Calculated properties

Formula, Space group, System, Functional, Remark, Result
hexagonal CaPt6B2, No. 191, "(10-11) surface, slab thickness = 14.4 Å", hybrid DFT (HSE06), -, density of states within about 0.2 eV of the Fermi level 0.295 states/eV per atom
NpPt, Cmcm, "(010) surface, 15.4 Å film", DFT (LDA), -, density of states within about 0.2 eV of the Fermi level 3.929 states/eV per atom; spin polarisation near the Fermi level 83.77 %; largest spin moment on one atom 3.568 μB
tetragonal BaPtIn3, No. 129, -, DFT-PBEsol, doubtful, density of states within about 0.2 eV of the Fermi level 0.592 states/eV per atom
orthorhombic Sc6FeZn5, No. 71, "(001) surface, slab thickness = 20.6 Å", vdW-DF3-opt2, -, density of states within about 0.2 eV of the Fermi level 0.788 states/eV per atom
tetragonal Au8Ge, No. 139, "(110) surface, slab thickness = 6.2 Å", DFT (LDA), doubtful, density of states within about 0.2 eV of the Fermi level 0.383 states/eV per atom
tetragonal Ta5Ru, No. 123, -, hybrid DFT (HSE06), -, density of states within about 0.2 eV of the Fermi level 0.569 states/eV per atom
MgNi2Al, Fm-3m, "(110) surface, 10.3 Å film", HISS, -, density of states within about 0.2 eV of the Fermi level 0.364 states/eV per atom
Y2ZnIn, -, "(110) film, about 10 Å thick", DFT (r2SCAN), -, density of states within about 0.2 eV of the Fermi level 0.874 states/eV per atom